Computed values

Calculations on Rb3LaBr6 (rubidium lanthanum bromide) [R-3, No. 148] with HSE06+BSE (remark: doubtful) yield a binding energy of the lowest direct exciton of 1.988 eV, an energy of the lowest bright exciton of 3.817 eV and a refractive index at 589 nm with excitons of 1.798.
Calculations on FrRb2TaO4 (francium rubidium tantalum oxide) [I-42m, No. 121] with HSE06+BSE yield a binding energy of the lowest direct exciton of 0.879 eV and a refractive index at 589 nm with excitons of 1.751.
With G0W0+BSE, we obtain for BaBO3 [P1, No. 1] (P = 1.5 GPa) a binding energy of the lowest direct exciton of 3.174 eV and a refractive index at 589 nm with excitons of 1.778.
Calculations on Sr2AlNbO6 [Fm-3m] with HSE06+BSE yield a binding energy of the lowest direct exciton of 0.744 eV and a refractive index at 589 nm with excitons of 2.196.